Simulation summary

When a neutral Cu atom interacting with a neutral Pd atom in vacuum (lowest electronic state found, relative to the separate atoms) is calculated with scalar-relativistic CCSD(T) (remark: not checked against measurements; less sure, as one determinant describes the pair poorly), the energy relative to the separated atoms at R = 1.3 Å is 33.17 eV and the energy relative to the separated atoms at R = 1.8 Å is 1.581 eV.
When a neutral Cl atom interacting with a neutral Xe atom in vacuum (lowest electronic state found, relative to the separate atoms) is calculated with scalar-relativistic PBE0 (remark: not checked against measurements), the energy relative to the separated atoms at R = 0.6 Å is 968.0 eV, the energy relative to the separated atoms at R = 0.7 Å is 585.7 eV, the energy relative to the separated atoms at R = 0.8 Å is 376.9 eV, the energy relative to the separated atoms at R = 0.9 Å is 254.5 eV, the energy relative to the separated atoms at R = 1 Å is 175.3 eV and the energy relative to the separated atoms at R = 1.1 Å is 121.8 eV.
We ran scalar-relativistic LDA on a neutral Ar atom interacting with a neutral K atom in vacuum (lowest electronic state found, relative to the separate atoms) (remark: not checked against measurements) and found that its energy relative to the separated atoms at R = 0.15 Å is 11811.3 eV, its energy relative to the separated atoms at R = 0.2 Å is 6783.9 eV, its energy relative to the separated atoms at R = 0.25 Å is 4342.1 eV, its energy relative to the separated atoms at R = 0.3 Å is 2958.2 eV, its energy relative to the separated atoms at R = 0.35 Å is 2034.8 eV and its energy relative to the separated atoms at R = 0.4 Å is 1446.6 eV.
When a neutral He atom interacting with a neutral Pt atom in vacuum (lowest electronic state found, relative to the separate atoms) is calculated with scalar-relativistic Hartree-Fock (remark: not checked against measurements), the energy relative to the separated atoms at R = 0.35 Å is 703.4 eV, the energy relative to the separated atoms at R = 0.4 Å is 495.6 eV, the energy relative to the separated atoms at R = 0.45 Å is 355.2 eV and the energy relative to the separated atoms at R = 0.5 Å is 258.4 eV.
We ran scalar-relativistic CCSD(T) on a neutral Ar atom interacting with a neutral Co atom in vacuum (lowest electronic state found, relative to the separate atoms) (remark: not checked against measurements) and found that its energy relative to the separated atoms at R = 0.6 Å is 524.2 eV, its energy relative to the separated atoms at R = 0.7 Å is 286.3 eV, its energy relative to the separated atoms at R = 0.8 Å is 164.6 eV, its energy relative to the separated atoms at R = 0.9 Å is 101.0 eV, its energy relative to the separated atoms at R = 1 Å is 65.57 eV and its energy relative to the separated atoms at R = 1.1 Å is 43.18 eV.
When an isolated pair of neutral Be and Br atoms (lowest electronic state found, relative to the separate atoms) is calculated with scalar-relativistic CCSD(T) (remark: not checked against measurements), the energy relative to the separated atoms at R = 0.8 Å is 77.32 eV, the energy relative to the separated atoms at R = 0.9 Å is 51.17 eV, the energy relative to the separated atoms at R = 1 Å is 33.34 eV, the energy relative to the separated atoms at R = 1.1 Å is 20.86 eV, the energy relative to the separated atoms at R = 1.2 Å is 12.21 eV and the energy relative to the separated atoms at R = 1.3 Å is 6.354 eV.
We ran scalar-relativistic r²SCAN on a neutral H atom interacting with a neutral Cd atom in vacuum (lowest electronic state found, relative to the separate atoms) (remark: not checked against measurements) and found that its energy relative to the separated atoms at R = 0.05 Å is 9011.5 eV, its energy relative to the separated atoms at R = 0.07 Å is 5628.7 eV, its energy relative to the separated atoms at R = 0.1 Å is 3274.5 eV, its energy relative to the separated atoms at R = 0.125 Å is 2262.2 eV, its energy relative to the separated atoms at R = 0.15 Å is 1643.7 eV and its energy relative to the separated atoms at R = 0.2 Å is 971.9 eV.
When a neutral P atom interacting with a neutral Mn atom in vacuum (lowest electronic state found, relative to the separate atoms) is calculated with scalar-relativistic CCSD(T) (remark: not checked against measurements), the energy relative to the separated atoms at R = 0.5 Å is 774.9 eV, the energy relative to the separated atoms at R = 0.6 Å is 453.8 eV, the energy relative to the separated atoms at R = 0.7 Å is 278.0 eV, the energy relative to the separated atoms at R = 0.8 Å is 167.0 eV, the energy relative to the separated atoms at R = 0.9 Å is 99.68 eV and the energy relative to the separated atoms at R = 1 Å is 61.36 eV.
When an isolated pair of neutral F and Zn atoms (lowest electronic state found, relative to the separate atoms) is calculated with scalar-relativistic MP2 (remark: not checked against measurements), the energy relative to the separated atoms at R = 0.45 Å is 719.7 eV, the energy relative to the separated atoms at R = 0.5 Å is 518.8 eV, the energy relative to the separated atoms at R = 0.6 Å is 287.7 eV, the energy relative to the separated atoms at R = 0.7 Å is 170.3 eV, the energy relative to the separated atoms at R = 0.8 Å is 104.1 eV and the energy relative to the separated atoms at R = 0.9 Å is 61.74 eV.
We ran scalar-relativistic r²SCAN on an isolated pair of neutral Lu and Pt atoms (lowest electronic state found, relative to the separate atoms) (remark: not checked against measurements; lacks spin-orbit coupling, which matters here) and found that its energy relative to the separated atoms at R = 1.1 Å is 166.1 eV, its energy relative to the separated atoms at R = 1.2 Å is 100.8 eV, its energy relative to the separated atoms at R = 1.3 Å is 60.80 eV, its energy relative to the separated atoms at R = 1.4 Å is 35.70 eV, its energy relative to the separated atoms at R = 1.5 Å is 19.88 eV and its energy relative to the separated atoms at R = 1.6 Å is 9.884 eV.
When a neutral Ti atom interacting with a neutral Ir atom in vacuum (lowest electronic state found, relative to the separate atoms) is calculated with scalar-relativistic PBE0 (remark: not checked against measurements; lacks spin-orbit coupling, which matters here), the energy relative to the separated atoms at R = 1 Å is 131.9 eV, the energy relative to the separated atoms at R = 1.1 Å is 77.33 eV, the energy relative to the separated atoms at R = 1.2 Å is 44.12 eV, the energy relative to the separated atoms at R = 1.3 Å is 23.74 eV, the energy relative to the separated atoms at R = 1.4 Å is 11.27 eV and the energy relative to the separated atoms at R = 1.5 Å is 3.870 eV.
We ran scalar-relativistic Hartree-Fock on a neutral Ge atom interacting with a neutral Zr atom in vacuum (lowest electronic state found, relative to the separate atoms) (remark: not checked against measurements) and found that its energy relative to the separated atoms at R = 0.7 Å is 613.8 eV, its energy relative to the separated atoms at R = 0.8 Å is 369.1 eV, its energy relative to the separated atoms at R = 0.9 Å is 234.5 eV, its energy relative to the separated atoms at R = 1 Å is 153.8 eV, its energy relative to the separated atoms at R = 1.1 Å is 102.1 eV and its energy relative to the separated atoms at R = 1.2 Å is 68.15 eV.
When a neutral Ge atom interacting with a neutral La atom in vacuum (lowest electronic state found, relative to the separate atoms) is calculated with scalar-relativistic CCSD(T) (remark: not checked against measurements), the energy relative to the separated atoms at R = 2 Å is 1.123 eV, the energy relative to the separated atoms at R = 2.2 Å is -1.274 eV and the energy relative to the separated atoms at R = 2.4 Å is -2.151 eV.
When a neutral Ni atom interacting with a neutral Bi atom in vacuum (lowest electronic state found, relative to the separate atoms) is calculated with scalar-relativistic MP2 (remark: not checked against measurements), the energy relative to the separated atoms at R = 0.8 Å is 504.5 eV and the energy relative to the separated atoms at R = 0.9 Å is 311.9 eV.
We ran scalar-relativistic r²SCAN on an isolated pair of neutral C and In atoms (lowest electronic state found, relative to the separate atoms) (remark: not checked against measurements) and found that its energy relative to the separated atoms at R = 0.15 Å is 9678.6 eV, its energy relative to the separated atoms at R = 0.2 Å is 5677.4 eV, its energy relative to the separated atoms at R = 0.25 Å is 3554.0 eV, its energy relative to the separated atoms at R = 0.3 Å is 2328.1 eV, its energy relative to the separated atoms at R = 0.35 Å is 1596.6 eV and its energy relative to the separated atoms at R = 0.4 Å is 1142.4 eV.
When a neutral Cl atom interacting with a neutral Zn atom in vacuum (lowest electronic state found, relative to the separate atoms) is calculated with scalar-relativistic r²SCAN (remark: not checked against measurements), the energy relative to the separated atoms at R = 0.5 Å is 989.2 eV, the energy relative to the separated atoms at R = 0.6 Å is 542.0 eV, the energy relative to the separated atoms at R = 0.7 Å is 300.7 eV, the energy relative to the separated atoms at R = 0.8 Å is 176.4 eV, the energy relative to the separated atoms at R = 0.9 Å is 109.1 eV and the energy relative to the separated atoms at R = 1 Å is 69.77 eV.
When a neutral Te atom interacting with a neutral Xe atom in vacuum (lowest electronic state found, relative to the separate atoms) is calculated with scalar-relativistic LDA (remark: not checked against measurements), the energy relative to the separated atoms at R = 0.35 Å is 10023.2 eV, the energy relative to the separated atoms at R = 0.4 Å is 7026.5 eV, the energy relative to the separated atoms at R = 0.45 Å is 5044.8 eV, the energy relative to the separated atoms at R = 0.5 Å is 3722.9 eV, the energy relative to the separated atoms at R = 0.6 Å is 2075.5 eV and the energy relative to the separated atoms at R = 0.7 Å is 1240.2 eV.
When a neutral Rb atom interacting with a neutral Cs atom in vacuum (lowest electronic state found, relative to the separate atoms) is calculated with scalar-relativistic CCSD(T) (remark: not checked against measurements), the energy relative to the separated atoms at R = 1.5 Å is 54.21 eV, the energy relative to the separated atoms at R = 1.6 Å is 39.65 eV, the energy relative to the separated atoms at R = 1.8 Å is 21.63 eV, the energy relative to the separated atoms at R = 2 Å is 11.93 eV, the energy relative to the separated atoms at R = 2.2 Å is 6.570 eV and the energy relative to the separated atoms at R = 2.4 Å is 3.609 eV.
When a neutral W atom interacting with a neutral Os atom in vacuum (lowest electronic state found, relative to the separate atoms) is calculated with scalar-relativistic Hartree-Fock (remark: not checked against measurements), the energy relative to the separated atoms at R = 1 Å is 279.9 eV.
We ran scalar-relativistic LDA on an isolated pair of neutral H and Cr atoms (lowest electronic state found, relative to the separate atoms) (remark: not checked against measurements) and found that its energy relative to the separated atoms at R = 0.6 Å is 36.43 eV, its energy relative to the separated atoms at R = 0.7 Å is 21.03 eV, its energy relative to the separated atoms at R = 0.8 Å is 12.11 eV, its energy relative to the separated atoms at R = 0.9 Å is 6.576 eV, its energy relative to the separated atoms at R = 1 Å is 3.013 eV and its energy relative to the separated atoms at R = 1.1 Å is 0.693 eV.
When a neutral Mg atom interacting with a neutral Pd atom in vacuum (lowest electronic state found, relative to the separate atoms) is calculated with scalar-relativistic ωB97M-V (remark: not checked against measurements), the energy relative to the separated atoms at R = 1.8 Å is 1.188 eV, the energy relative to the separated atoms at R = 2 Å is -0.463 eV and the energy relative to the separated atoms at R = 2.2 Å is -1.055 eV.
We ran scalar-relativistic r²SCAN on an isolated pair of neutral V and Cd atoms (lowest electronic state found, relative to the separate atoms) (remark: not checked against measurements; r2SCAN's free V atom has a configuration that isn't the lowest in CCSD(T)) and found that its energy relative to the separated atoms at R = 1.6 Å is 12.62 eV, its energy relative to the separated atoms at R = 1.8 Å is 5.718 eV, its energy relative to the separated atoms at R = 2 Å is 2.443 eV, its energy relative to the separated atoms at R = 2.2 Å is 0.761 eV, its energy relative to the separated atoms at R = 2.4 Å is -0.051 eV and its energy relative to the separated atoms at R = 2.6 Å is -0.378 eV.
We ran scalar-relativistic LDA on a neutral He atom interacting with a neutral Bi atom in vacuum (lowest electronic state found, relative to the separate atoms) (remark: not checked against measurements) and found that its energy relative to the separated atoms at R = 0.35 Å is 777.5 eV, its energy relative to the separated atoms at R = 0.4 Å is 552.1 eV, its energy relative to the separated atoms at R = 0.45 Å is 401.3 eV and its energy relative to the separated atoms at R = 0.5 Å is 298.3 eV.
We ran scalar-relativistic r²SCAN on a single gas-phase pair of neutral Mg atoms (lowest electronic state found, relative to the separate atoms) (remark: not checked against measurements) and found that its energy relative to the separated atoms at R = 0.1 Å is 10771.6 eV, its energy relative to the separated atoms at R = 0.125 Å is 7567.3 eV, its energy relative to the separated atoms at R = 0.15 Å is 5596.6 eV, its energy relative to the separated atoms at R = 0.2 Å is 3345.8 eV, its energy relative to the separated atoms at R = 0.25 Å is 2125.3 eV and its energy relative to the separated atoms at R = 0.3 Å is 1408.4 eV.